{"compound": "WO(SO4)2", "space_group": "P2_1/c, no. 14", "method": "HSE06 hybrid DFT", "calculated least direct gap [eV]": 5.49, "calculated band gap with spin-orbit coupling [eV]": 5.35, "calculated least direct gap with spin-orbit coupling [eV]": 5.40}
{"compound": "C10H16CdN2O4S4", "space_group": "P-1, no. 2", "method": "r2SCAN+rVV10", "mean Bader charge (N) [e]": -1.42, "mean Bader charge (H) [e]": 0.07, "mean Bader charge (Cd) [e]": 1.32, "mean Bader charge (C) [e]": 0.05, "mean Bader charge (O) [e]": -1.38, "mean Bader charge (S) [e]": 1.35}
{"compound": "AuS2Br", "space_group": "C222_1, no. 20", "method": "r2SCAN+rVV10", "electron mass within layers [m_e]": 0.52, "electron density of states mass [m_e]": 0.74, "effective density of conduction states at 300 K [per cm³]": 1.6e+19, "distance to the next conduction band [eV]": 0.02, "hole mass [m_e]": 1.6, "hole mass within layers [m_e]": 1.1}
{"compound": "C11H10BrN3O", "space_group": "P-1", "method": "HSE06 hybrid DFT", "calculated least direct gap [eV]": 4.35, "calculated band gap with spin-orbit coupling [eV]": 4.34}